Simulation summary

Compound; Case; Functional; Remark; Shift of the onset of the O K-edge absorption (relative to the same atom without the defect) [eV]; Shift of the centroid of the O K-edge absorption (relative to the same atom without the defect) [eV]
amorphous In-Ga-Zn oxide (In:Ga:Zn = 2:3:1); "O atom (neighbours Ga at 1.92 Å (which has 4 O), Ga at 1.93 Å (4 O), Zn at 2.22 Å (4 O), Zn at 2.25 Å (4 O); 1.72 Å from the defect) at an O vacancy (charge +2; the missing O was bonded to 2 Ga and 1 Zn; nearest metals Ga at 2.0 Å, Zn at 2.1 Å, Zn at 2.7 Å, Ga at 3.2 Å and Ga at 3.2 Å)"; LAK with a full core hole on r2SCAN geometries; "such values missed their lab check; a learned potential made the glass; includes a lasting rearrangement of the glass"; 0.37; -0.20
amorphous In-Ga-O with In:Ga = 2:1; "O atom (neighbours In at 2.05 Å (which has 6 O), In at 2.12 Å (6 O), In at 2.17 Å (6 O), In at 2.65 Å (5 O); 2.75 Å from the defect) at an O vacancy (charge 0; the missing O was bonded to 2 In and 1 Ga; nearest metals In at 1.6 Å, Ga at 1.7 Å, In at 2.6 Å, In at 3.3 Å and In at 3.6 Å)"; r2SCAN with a full core hole; "such values missed their lab check; a learned potential made the glass"; -0.39; -0.01